Simulation summary

zirconium vanadium carbide Zr5VC4 (space group P-3m1), at the lattice parameters of Ti5VC4; PBE; N(E) within ~0.2 eV of EF: 0.281 states/eV per atom
LiSrHfBiO6 (space group F-43m); PET-OMAD-S+D3(BJ) (machine-learned potential); average volume per atom: 13.5 Å^3/atom
InBAs2 (space group P-4m2); PBE (remark: doubtful); N(E) within ~0.2 eV of EF: 0.050 states/eV per atom
intermetallic Mg2AuAg (space group Fm-3m); PBE; E_form: -0.40 eV/atom
InGa5Se4S2 (space group Cm); PBE+D3(BJ); shortest center-to-vertex distance in the In coordination polyhedron: 2.516 Å; longest In bond length in the first coordination shell: 2.634 Å
aluminum gallium nitride AlGaN2 (space group P3m1); SCAN; theoretical E_gap: 3.46 eV
strontium niobium chromium oxide Sr3Nb2CrO9 (space group P-3m1); PBE+U; highest spin magnetic moment among all atomic sites: 2.770 Bohr magnetons
cubic Sc2O3; r2SCAN (remark: doubtful); mh* (harmonic average over directions): 1.711 m₀
NbMo3S7Se (space group P3m1), (0001) plane strained biaxially by +0.5%; PBE+D3(BJ) (remark: doubtful); N(E) within ~0.4 eV of EF: 0.190 states/eV per atom
Pb4Zr2Sb2O13 (space group Imm2), [100] axis strained uniaxially by -2.4%; r2SCAN; average volume per atom: 14.4 Å^3/atom
indium gallium aluminum phosphide InGa4AlP6 (space group Cm), (100) plane strained biaxially by +1%; PBEsol (remark: doubtful); me*: 0.31 m₀
In2SeS (space group R3m), [0001] axis strained uniaxially by +1.5%; PBE+D3(BJ); E_strained − E_unstrained: 0.514 meV/atom; stress along the uniaxial loading direction (positive for tension): 0.417 GPa